{"formula": "SiO2(101) (α-cristobalite, 4.9 single silanols/nm²)", "case": "reaction O-H* + Ge2H6 → O-GeH3* + GeH4 (first ligand exchange; GeH3 = germyl), simulation cell of area 1.63 nm²", "xc": "transition-state theory on rev-vdW-DF2//r²SCAN+rVV10", "remark": "r2SCAN+rVV10 missed its lab check on barriers", "log10 of the pseudo-first-order rate constant (s⁻¹) for reaction of a free site with the gas at 1 Torr and 100 °C": -19.7, "log10 of the pseudo-first-order rate constant (s⁻¹) for reaction of a free site with the gas at 1 Torr and 200 °C": -15.4, "log10 of the pseudo-first-order rate constant (s⁻¹) for reaction of a free site with the gas at 1 Torr and 300 °C": -12.5, "log10 of the pseudo-first-order rate constant (s⁻¹) for reaction of a free site with the gas at 1 Torr and 400 °C": -10.5, "common logarithm of the rate coefficient in s⁻¹ for reaction from the adsorbed state at T = 100 °C": -12.6, "common logarithm of the rate coefficient in s⁻¹ for reaction from the adsorbed state at T = 200 °C": -7.5}